r2SCAN predicts that Th2Zn17-type Al$_{2}$Fe$_{15}$Sm$_{2}$ has a mean Bader charge (Sm) of 1.45 e, a mean Bader charge (Fe) of -0.31 e and a mean Bader charge (Al) of 0.90 e.
r2SCAN+rVV10 predicts that tetragonal LaPb$_{2}$NaS$_{4}$ (I4/mmm) has a nearest neighbours (La–S) of 2.88 Å, a nearest neighbours (Na–S) of 2.94 Å and a nearest neighbours (Pb–S) of 2.94 Å.